Calculated properties

Q: What does PBEsol+DMFT at 600 K, paramagnetic give for CoGeO3 (space group R-3) (double counting: following, kelvin: 600)?
A: The DMFT band gap in the paramagnetic phase is 3.8 eV, the largest long-lived local moment along one axis in paramagnetic DMFT is 2.9 Bohr magnetons and the maximum DMFT instantaneous local moment √⟨m_z²⟩ is 2.90 Bohr magnetons.

Task: estimate the r2SCAN+rVV10 result for tetragonal TiMnRh4Al2 (space group P4/mmm, #123).
Answer: E_form -1.0 eV/atom